DFT results

Carbon atoms inserted at random interstitial positions in CoSi₂ in Fm-3m (12.1 per 100 lattice sites, begun near sites of Co, with those atoms pushed between the sites instead) was studied in DFT-PBEsol (remark: the lattice partly rebuilt itself on relaxing; a cell changed shape, which a film might not allow; not fully relaxed; cells with the interstitials begun elsewhere end lower), where its shortest C–C distance equals 2.64 Å, its minimum interatomic distance r_min for C-Co pairs equals 2.04 Å, its minimum interatomic distance r_min for C-Si pairs equals 1.80 Å, its shortest Co–Co distance equals 2.42 Å, its minimum interatomic distance r_min for Co-Si pairs equals 2.12 Å and its shortest Si–Si distance equals 2.31 Å. Within DFT-PBEsol, the amorphous phase of Ni₃₀Al₄₅C₂₅ (melt-quenched) (remark: some light atoms bonded to each other; not fully relaxed; a learned potential made the glass) is found to have a shortest C–C distance of 1.30 Å, a separation of the closest C–Ni pair of 1.77 Å, a separation of the closest C–Al pair of 1.89 Å, a shortest Ni–Ni distance of 2.39 Å, a separation of the closest Ni–Al pair of 2.29 Å and a shortest Al–Al distance of 2.50 Å.